Within r2SCAN+rVV10, Rb3Tl5 (C2/c) is found to have a current spin polarization (I_maj − I_min)/(I_maj + I_min) of 0.0 %, a root-mean-square Fermi speed ⟨v_F²⟩^(1/2) of 4.12 10⁵ m/s, a minimum plasma frequency over all directions of 0.93 eV, a product of bulk resistivity and electron mean free path of 67.9 10⁻¹⁶ Ω m², a ρλ along the best axis of 31.6 10⁻¹⁶ Ω m² and a resistivity–mean free path product along the least favorable axis of 189.6 10⁻¹⁶ Ω m².

Within r2SCAN+rVV10, the actinium copper silicide AcCu2Si2 (I4/mmm) is found to have a current spin polarization (I_maj − I_min)/(I_maj + I_min) of 0.0 %.

RhGa2Al intermetallic (P42/mnm) was studied in r²SCAN, where its current spin polarization (I_maj − I_min)/(I_maj + I_min) equals 0.0 %, its minimum plasma frequency over all directions equals 1.69 eV, its highest Drude plasma frequency along any direction equals 2.10 eV, its product of bulk resistivity and electron mean free path equals 60.2 10⁻¹⁶ Ω m², its ρλ along the best axis equals 46.5 10⁻¹⁶ Ω m² and its resistivity–mean free path product along the least favorable axis equals 70.7 10⁻¹⁶ Ω m².

PrPt intermetallic (Pnma) was studied in r2SCAN+rVV10, where its current spin polarization (I_maj − I_min)/(I_maj + I_min) equals 0.0 %, its root-mean-square Fermi speed ⟨v_F²⟩^(1/2) equals 4.88 10⁵ m/s, its minimum plasma frequency over all directions equals 2.95 eV, its product of bulk resistivity and electron mean free path equals 18.4 10⁻¹⁶ Ω m², its ρλ along the best axis equals 14.3 10⁻¹⁶ Ω m² and its resistivity–mean free path product along the least favorable axis equals 27.2 10⁻¹⁶ Ω m².

Within r2SCAN+rVV10, Lu2Mg2Ir intermetallic (I4/mmm) is found to have a current spin polarization (I_maj − I_min)/(I_maj + I_min) of 21 %, a root-mean-square Fermi speed ⟨v_F²⟩^(1/2) of 5.95 10⁵ m/s, a minimum plasma frequency over all directions of 3.83 eV, a product of bulk resistivity and electron mean free path of 16.7 10⁻¹⁶ Ω m², a ρλ along the best axis of 15.9 10⁻¹⁶ Ω m² and a resistivity–mean free path product along the least favorable axis of 18.6 10⁻¹⁶ Ω m².

the barium niobium sulfide BaNb6S8 (P-3) was studied in r2SCAN+rVV10, where its current spin polarization (I_maj − I_min)/(I_maj + I_min) equals 20 %, its root-mean-square Fermi speed ⟨v_F²⟩^(1/2) equals 5.30 10⁵ m/s, its minimum plasma frequency over all directions equals 0.57 eV, its product of bulk resistivity and electron mean free path equals 41.1 10⁻¹⁶ Ω m², its ρλ along the best axis equals 14.3 10⁻¹⁶ Ω m² and its resistivity–mean free path product along the least favorable axis equals 650.5 10⁻¹⁶ Ω m².

Within r2SCAN+rVV10, PdPt2In3 (Cmmm) is found to have a current spin polarization (I_maj − I_min)/(I_maj + I_min) of 0.0 %, a root-mean-square Fermi speed ⟨v_F²⟩^(1/2) of 9.52 10⁵ m/s, a minimum plasma frequency over all directions of 3.13 eV, a product of bulk resistivity and electron mean free path of 15.2 10⁻¹⁶ Ω m², a ρλ along the best axis of 6.7 10⁻¹⁶ Ω m² and a resistivity–mean free path product along the least favorable axis of 43.5 10⁻¹⁶ Ω m².

Within r²SCAN, 1T-TaS2 is found to have a current spin polarization (I_maj − I_min)/(I_maj + I_min) of 0.0 %, a minimum plasma frequency over all directions of 2.37 eV, a highest Drude plasma frequency along any direction of 5.75 eV, a product of bulk resistivity and electron mean free path of 13.1 10⁻¹⁶ Ω m², a ρλ along the best axis of 9.7 10⁻¹⁶ Ω m² and a resistivity–mean free path product along the least favorable axis of 42.5 10⁻¹⁶ Ω m².

tetragonal W5Si3 was studied in r²SCAN, where its current spin polarization (I_maj − I_min)/(I_maj + I_min) equals 0.0 %, its minimum plasma frequency over all directions equals 3.43 eV, its highest Drude plasma frequency along any direction equals 3.73 eV, its product of bulk resistivity and electron mean free path equals 15.9 10⁻¹⁶ Ω m², its ρλ along the best axis equals 15.2 10⁻¹⁶ Ω m² and its resistivity–mean free path product along the least favorable axis equals 17.7 10⁻¹⁶ Ω m².

SnSiP (P-3m1) was studied in r²SCAN, where its current spin polarization (I_maj − I_min)/(I_maj + I_min) equals 0.0 %, its minimum plasma frequency over all directions equals 0.79 eV, its highest Drude plasma frequency along any direction equals 6.00 eV, its product of bulk resistivity and electron mean free path equals 21.8 10⁻¹⁶ Ω m², its ρλ along the best axis equals 14.8 10⁻¹⁶ Ω m² and its resistivity–mean free path product along the least favorable axis equals 375.6 10⁻¹⁶ Ω m².

Within r²SCAN, Ca5La4Pd6 intermetallic (R3) is found to have a current spin polarization (I_maj − I_min)/(I_maj + I_min) of 0.0 %, a minimum plasma frequency over all directions of 1.32 eV, a highest Drude plasma frequency along any direction of 1.44 eV, a product of bulk resistivity and electron mean free path of 57.2 10⁻¹⁶ Ω m², a ρλ along the best axis of 50.6 10⁻¹⁶ Ω m² and a resistivity–mean free path product along the least favorable axis of 61.2 10⁻¹⁶ Ω m².

Within r²SCAN, the thorium zirconium silicide Th2Zr3Si4 (P21/c) is found to have a current spin polarization (I_maj − I_min)/(I_maj + I_min) of 0.0 %, a minimum plasma frequency over all directions of 1.82 eV, a highest Drude plasma frequency along any direction of 2.36 eV, a product of bulk resistivity and electron mean free path of 27.4 10⁻¹⁶ Ω m², a ρλ along the best axis of 23.1 10⁻¹⁶ Ω m² and a resistivity–mean free path product along the least favorable axis of 36.9 10⁻¹⁶ Ω m².

Within r2SCAN+rVV10, LaCu3PO (P4/nmm) is found to have a current spin polarization (I_maj − I_min)/(I_maj + I_min) of 0.0 %, a root-mean-square Fermi speed ⟨v_F²⟩^(1/2) of 4.94 10⁵ m/s, a minimum plasma frequency over all directions of 0.40 eV, a product of bulk resistivity and electron mean free path of 23.3 10⁻¹⁶ Ω m², a ρλ along the best axis of 15.8 10⁻¹⁶ Ω m² and a resistivity–mean free path product along the least favorable axis of 538.2 10⁻¹⁶ Ω m².

BiTa2TeSe3 (R3m) was studied in r2SCAN+rVV10, where its current spin polarization (I_maj − I_min)/(I_maj + I_min) equals 0.0 %, its root-mean-square Fermi speed ⟨v_F²⟩^(1/2) equals 4.36 10⁵ m/s, its minimum plasma frequency over all directions equals 2.04 eV, its product of bulk resistivity and electron mean free path equals 26.1 10⁻¹⁶ Ω m², its ρλ along the best axis equals 20.1 10⁻¹⁶ Ω m² and its resistivity–mean free path product along the least favorable axis equals 64.4 10⁻¹⁶ Ω m².

Within r2SCAN+rVV10, Th3Pd5 intermetallic (P-62m) is found to have a current spin polarization (I_maj − I_min)/(I_maj + I_min) of 0.0 %, a root-mean-square Fermi speed ⟨v_F²⟩^(1/2) of 4.25 10⁵ m/s, a minimum plasma frequency over all directions of 3.07 eV, a product of bulk resistivity and electron mean free path of 19.0 10⁻¹⁶ Ω m², a ρλ along the best axis of 14.4 10⁻¹⁶ Ω m² and a resistivity–mean free path product along the least favorable axis of 22.7 10⁻¹⁶ Ω m².

Within r2SCAN+rVV10, K3Pd4Bi4 intermetallic (Pm) is found to have a current spin polarization (I_maj − I_min)/(I_maj + I_min) of 0.0 %, a root-mean-square Fermi speed ⟨v_F²⟩^(1/2) of 4.20 10⁵ m/s, a minimum plasma frequency over all directions of 1.11 eV, a product of bulk resistivity and electron mean free path of 46.1 10⁻¹⁶ Ω m², a ρλ along the best axis of 22.6 10⁻¹⁶ Ω m² and a resistivity–mean free path product along the least favorable axis of 141.0 10⁻¹⁶ Ω m².